DFT results

crystal & space group & case & method & remark & result \\
\hline
theta-Al2O3 & - & hafnium-silicon pair (Hf_Al–Si_Al), charge +1, spin 1/2, on the Al site with 4 O at a mean 1.77 Å and the Al site with 6 O at a mean 1.93 Å, about Cs symmetry, nucleus: O with 1 Si at 1.63 Å and 2 Al at 1.97 Å, 3.4 Å from the atom with the most spin & r²SCAN on HSE06 geometries & this charge is never the stable one & quadrupole coupling eQVzz/h of ¹⁷O -3.77 MHz; net spin on the atom (in its Voronoi cell) 0.035 electrons \\
m-ZrO2 & - & lanthanum-tantalum pair (La_Zr–Ta_Zr), charge -1, spin 1/2, about C1 symmetry, nucleus: O with 1 Ta at 2.04 Å and 2 Zr at 2.10 to 2.15 Å, 2.04 Å from the atom with the most spin & r²SCAN on HSE06 geometries & - & quadrupole coupling eQVzz/h of ¹⁷O -1.60 MHz; net spin on the atom (in its Voronoi cell) 0.029 electrons \\
sinoite (Si2N2O) & - & scandium atom occupying a silicon lattice site, charge +1, spin 1, about C1 symmetry, nucleus: O with 2 Si at 1.61 to 1.64 Å, 2.64 Å from the atom with the most spin & r²SCAN on HSE06 geometries & - & quadrupole coupling eQVzz/h of ¹⁷O -4.88 MHz; net spin on the atom (in its Voronoi cell) 0.028 electrons \\
wurtzite ZnO & P6_3mc, hexagonal & copper-sodium pair (Cu_Zn–Na_Zn), charge -1, spin 1/2, about Cs symmetry, nucleus: O with 1 Cu at 1.86 Å, 2 Zn at 1.92 Å and 1 Na at 2.22 Å, 1.86 Å from the atom with the most spin & r²SCAN on HSE06 geometries & - & quadrupole coupling eQVzz/h of ¹⁷O 4.10 MHz; net spin on the atom (in its Voronoi cell) 0.141 electrons \\
HfO2 & Pca21 & Si on Hf's site next to Si on Hf's site, charge +1, spin 1/2, about C1 symmetry, nucleus: O with 1 Si at 1.76 Å and 2 Hf at 2.17 to 2.29 Å, 2.23 Å from the atom with the most spin & r²SCAN on HSE06 geometries & a lower, rearranged state exists; the electron may be partly the host's own & quadrupole coupling eQVzz/h of ¹⁷O -2.79 MHz; net spin on the atom (in its Voronoi cell) 0.240 electrons \\
MgO & Fm-3m, cubic & aluminum-titanium pair (Al_Mg–Ti_Mg), charge +1, spin 1, about C2v symmetry, nucleus: O with 5 Mg at 2.08 to 2.12 Å and 1 Ti at 2.14 Å, 2.14 Å from the atom with the most spin, mean of 2 alike & r²SCAN on HSE06 geometries & the sign means little, as η is near 1 & quadrupole coupling eQVzz/h of ¹⁷O -0.55 MHz \\
cubic Y2O3 & Ia-3, cubic & aluminum-hydrogen pair (Al_Y–H_i), charge 0, spin 1/2, on the Y site with 6 O at a mean 2.28 Å, about C1 symmetry, nucleus: O with 1 H at 1.90 Å and 3 Y at 2.19 to 2.21 Å, 1.9 Å from the atom with the most spin & r²SCAN on HSE06 geometries & this charge is never the stable one & quadrupole coupling eQVzz/h of ¹⁷O -3.93 MHz; net spin on the atom (in its Voronoi cell) 0.258 electrons \\
tetragonal SrTiO3 & I4/mcm & Cd on Ti's site, charge -1, spin 1/2, about C1 symmetry, nucleus: O with 2 Ti at 2.02 to 2.09 Å, 1 O at 2.24 Å and 2 Sr at 2.64 to 2.80 Å, with the most spin & r²SCAN on HSE06 geometries & this charge is never the stable one; some of the distortion may be the host's own & quadrupole coupling eQVzz/h of ¹⁷O -6.78 MHz; net spin on the atom (in its Voronoi cell) 0.452 electrons \\